First-principles data

| Crystal | Case | Theory | Remark | Result |
|---|---|---|---|---|
| the gas-phase reaction InEt3 + H2S → InEt2(SH) + C2H6 | - | transition-state theory on r2SCAN-D4//PBE0-D3(BJ) | not checked against measurements; the barrier from the reactants' complex may be much higher | log10(k_obs/s⁻¹) under pseudo-first-order conditions, 100 Pa co-reactant, 200 °C 0.9; log10(k_obs/s⁻¹) under pseudo-first-order conditions, 100 Pa co-reactant, 300 °C 1.1; log10(k_obs/s⁻¹) under pseudo-first-order conditions, 100 Pa co-reactant, 400 °C 1.3 |
| fluorinated α-Al2O3(0001), with 15.3 F per nm² | reaction Al(HCOO)2* + F* → Al vacancy + AlF(HCOO)2(g) at a top Al atom (originally bonded to 3 O and 3 F), 1.37 nm² cell | RPBE//r2SCAN+rVV10 | not checked against measurements | desorption energy (E_des) of the etch product 0.46 eV |